DFT results

compound & symmetry & case & theory & energy of formation [eV per atom] & expt. \\
\hline
antiperovskite InMn3N & - & - & r2SCAN & -0.34 & - \\
Mo13Re3S32Ti4 & No. 160 & - & r2SCAN & -0.94 & - \\
AlPt4Sc & No. 139 & - & r2SCAN & -1.14 & - \\
Sn6SiO8 & F-43m & - & r2SCAN+rVV10 & -1.72 & - \\
Al2Sb & No. 139 & no spin & r2SCAN & 0.23 & - \\
CuGaP & No. 216 & - & r2SCAN+rVV10 & 0.17 & - \\
Ni4P3Ti2 & No. 6 & - & r2SCAN+rVV10 & -0.95 & - \\
P2S5 & No. 43 & - & r2SCAN+rVV10 & -0.16 & P4S10 (P-1): formation enthalpy -308.9 kJ/mol (298 K) \\
CuF8Mo2 & No. 10 & - & r2SCAN+U & -2.46 & - \\
Mn6GeO8 & I-4 & - & r2SCAN+U & -1.78 & - \\
Al2Cs2LuNaO46Si14V8 & No. 1 & - & r2SCAN+U+rVV10 & -2.90 & - \\
Ge5Mn6SiTa3Ti3 & No. 6 & - & r2SCAN & -0.49 & - \\
CuGaMnO4Zn & No. 82 & - & r2SCAN+U & -1.65 & - \\
Sr6Ni3O11 & Immm & - & r2SCAN & -2.29 & - \\
A15 Nb3Os & No. 223 & - & r2SCAN & -0.31 & - \\
MgNPS2 & No. 110 & - & r2SCAN+rVV10 & -0.94 & - \\
Ba2CuSe3 & No. 123 & - & r2SCAN & -1.64 & - \\
GeMn2O6W & No. 146 & - & r2SCAN+U & -1.93 & - \\
SiSn3 & No. 14 & - & r2SCAN & 0.07 & - \\
Ni2O5Rh2 & No. 12 & - & r2SCAN+U & -1.02 & - \\
CoO6RuZr & No. 163 & - & r2SCAN+U & -2.01 & - \\
Mg3O5Zr & No. 12 & - & r2SCAN & -3.08 & - \\
F2O4Ru2V & No. 58 & - & r2SCAN+U & -1.83 & - \\
Mo3N5SiSn & No. 1 & - & r2SCAN+rVV10 & -0.74 & - \\